DFT results

We ran DFT-PBE on NaBa2ReO6 (space group Fm-3m) and found that its net spin moment is 0.0 μB per atom.